Calculated properties

PBEsol+DMFT predicts that Zn3CoN in P4/mmm (+2% uniaxial strain along [001], other dimensions held) has a maximum dynamically screened moment of a d shell in the paramagnetic state of 0.486 μB, a largest instantaneous d-shell moment m_inst of 1.456 μB and a quasiparticle mass enhancement factor m*/mb of 1.761.
PBEsol+DMFT gives CaFeMnP2 in I-4m2 a maximum dynamically screened moment of a d shell in the paramagnetic state of 0.609 μB, a largest instantaneous d-shell moment m_inst of 1.951 μB and a quasiparticle mass enhancement factor m*/mb of 1.556.
PBEsol+DMFT gives MgTi5 in P-6m2 (at 15 GPa) a maximum dynamically screened moment of a d shell in the paramagnetic state of 0.131 μB, a largest instantaneous d-shell moment m_inst of 1.714 μB and a quasiparticle mass enhancement factor m*/mb of 1.173.
PBEsol+DMFT gives PtCuMoW in Pmmm, #47 a maximum dynamically screened moment of a d shell in the paramagnetic state of 0.141 μB, a largest instantaneous d-shell moment m_inst of 1.747 μB and a quasiparticle mass enhancement factor m*/mb of 1.061.
PBEsol+DMFT gives MnCrCaP2 in I-4m2, #119 a maximum dynamically screened moment of a d shell in the paramagnetic state of 1.553 μB, a largest instantaneous d-shell moment m_inst of 2.369 μB and a quasiparticle mass enhancement factor m*/mb of 3.044.
PBEsol+DMFT gives Ti2CN4 in P-3m1, #164 (on the lattice of Hf2CN4) a maximum dynamically screened moment of a d shell in the paramagnetic state of 0.000 μB and a largest instantaneous d-shell moment m_inst of 1.283 μB.
PBEsol+DMFT gives Pd2W in Immm, #71 a maximum dynamically screened moment of a d shell in the paramagnetic state of 0.015 μB, a largest instantaneous d-shell moment m_inst of 0.811 μB and a quasiparticle mass enhancement factor m*/mb of 1.020.
PBEsol+DMFT gives V2TaHfC4 in Cmmm, #65 a maximum dynamically screened moment of a d shell in the paramagnetic state of 0.229 μB, a largest instantaneous d-shell moment m_inst of 1.772 μB and a quasiparticle mass enhancement factor m*/mb of 1.213.
PBEsol+DMFT predicts that nickel metasilicate (NiSiO3) in R-3, #148 (-0.75% uniaxial strain along [0001]) has a maximum dynamically screened moment of a d shell in the paramagnetic state of 1.883 μB and a largest instantaneous d-shell moment m_inst of 1.913 μB.
PBEsol+DMFT gives Pb2Ni2BaO7 in I4/mmm, #139 (remark: not the ground state) a maximum dynamically screened moment of a d shell in the paramagnetic state of 1.887 μB and a largest instantaneous d-shell moment m_inst of 1.918 μB.
PBEsol+DMFT gives Y2Ni2Ga in Immm a maximum dynamically screened moment of a d shell in the paramagnetic state of 0.049 μB, a largest instantaneous d-shell moment m_inst of 1.011 μB and a quasiparticle mass enhancement factor m*/mb of 1.157.
PBEsol+DMFT predicts that Ru3Ga in I4/mmm has a maximum dynamically screened moment of a d shell in the paramagnetic state of 0.195 μB, a largest instantaneous d-shell moment m_inst of 1.577 μB and a quasiparticle mass enhancement factor m*/mb of 1.254.